monoclinic ZnMgC2N4 (space group P2/m) was studied in HSE06, where its ΔH_mix relative to MgCN2 (R-3m) and ZnCN2 (R-3m) equals 0.247 meV atom⁻¹.